{"formula": "Zn2GeSiN4", "sg": "Pc", "xc": "DFT (PBE)", "average high-frequency dielectric constant": 5.591}
{"formula": "ordered Cs0.5K0.5HF2", "sg": "I422", "xc": "DFT (PBE)", "average high-frequency dielectric constant": 2.104, "direction-averaged n(0)": 1.450, "linear birefringence (e-ray index minus o-ray index)": -0.012}